Computed values

Formula & System & Method & Remark & F 1s BE (vs. E$_{vac}$ of the adsorbate-free surface, one-point calibration to experiment) [eV] \\
\hline
fluorinated m-HfO$_2$(001) with 7.6 bridging F/nm² & surface F atom (bonded to 2 Hf, and to Hf of the adsorbate; level with the adsorbate-free surface's top heavy atom) beside intact adsorbed HfCp(NMe2)3, adsorbed at an areal density of 0.95/nm² & PBEsol ΔSCF on r²SCAN+rVV10 geometries & its lab check passed, but had no case like this; one of several forms of this termination; the surface is metastable, as it has a lower form & 691.29 \\